Compound & Symmetry & System & Functional & Result & expt. \\
\hline
cubic LaTiO$_3$ & - & at 4 GPa & SCAN & calculated band gap 0.00 eV & LaTiO3 (orthorhombic perovskite, Pnma) at ambient pressure: band gap 0.2 eV (Mott gap) \\
YAgZnP2 & P3m1 & on the lattice of LaAgZnP2 & HSE06@PBE & calculated smallest direct gap 1.300 eV & - \\